First-principles data

CsHgScTe3 (No. 63)
functional: HSE
theoretical E_gap: 1.49 eV

InB3O6 (No. 72)
functional: HSE
theoretical E_gap: 4.28 eV

Bi8GaIr7O32 (P1)
functional: r²SCANh
theoretical E_gap: 0.00 eV

diiodine hexaoxide (No. 2)
functional: HSE
theoretical E_gap: 3.49 eV

Ba16Hf7RuO32 (No. 123)
functional: PBE0
theoretical E_gap: 3.13 eV

Cu2CdGeSe3S (No. 8)
functional: HSE
theoretical E_gap: 1.02 eV

NaCaBr3 (R-3)
functional: HSE
theoretical E_gap: 5.86 eV

wurtsalt ZnZrN2 (No. 156)
functional: r²SCAN
theoretical E_gap: 2.49 eV